EAM (force field) run on ordered Ta₂W₂.₅Mo₀.₅ (P4/mmm) finished: bulk elastic modulus = 251 GPa